When Au in Fm$\bar{3}$m is calculated with PBEsol + non-self-consistent spin-orbit coupling on rescaled r2SCAN geometries (remark: not checked against measurements), the area-normalised bulk conductance in the ballistic limit ([10$\bar{1}$] direction, 300 K) is 0.917 ×10¹⁵ S/m². We ran r2SCAN on TaAs in I4$_1$md (remark: not checked against measurements) and found that its area-normalised bulk conductance in the ballistic limit ([11$\bar{1}$] direction, 300 K) is 0.0246 ×10¹⁵ S/m².